{"compound": "hcp Co", "space_group": "P63/mmc", "system": "Ge migration by the vacancy mechanism, path: the lowest for long-range travel, on Co's site, paired with a vacancy of Co", "method": "RPBE", "remark": "a rival form or path lies close; this method missed its lab check", "migration barrier at a hydrostatic volumetric strain of -1.5% [eV]": 0.971, "migration barrier at a hydrostatic volumetric strain of +1.5% [eV]": 0.903, "activation energy for migration under -2% biaxial strain in the (001) plane [eV]": 0.993, "activation energy for migration under +2% biaxial strain in the (001) plane [eV]": 0.863, "lowest migration barrier over all orientations with uniaxial stress along [100] giving -1% strain [eV]": 0.892, "lowest migration barrier over all orientations with uniaxial stress along [100] giving +1% strain [eV]": 0.902}
{"compound": "3C-SiC", "space_group": "F-43m, No. 216", "system": "palladium diffusing interstitially, path: the lowest for long-range travel, charge 0", "method": "r²SCAN", "remark": "a rival form or path lies close; not checked against measurements", "migration barrier at a hydrostatic volumetric strain of -1.5% [eV]": 1.894, "migration barrier at a hydrostatic volumetric strain of +1.5% [eV]": 1.773, "migration energy at -2% biaxial strain in the (001) plane for the most favorable orientation [eV]": 1.870, "migration energy at +2% biaxial strain in the (001) plane for the most favorable orientation [eV]": 1.648, "lowest migration barrier over all orientations with uniaxial stress along [110] giving -1% strain [eV]": 1.760, "lowest migration barrier over all orientations with uniaxial stress along [110] giving +1% strain [eV]": 1.674}